{"formula": "In7AlAs8", "sg": "F-43m, No. 216", "case": "at 600 K", "xc": "r2SCAN+rVV10", "50% thermal conductivity accumulation frequency [1/cm]": 32, "90% thermal conductivity accumulation frequency [1/cm]": 71}
{"formula": "SrCa4O5", "sg": "C2/m, No. 12", "case": "at 600 K", "xc": "r²SCAN", "50% thermal conductivity accumulation frequency [1/cm]": 87, "90% thermal conductivity accumulation frequency [1/cm]": 247}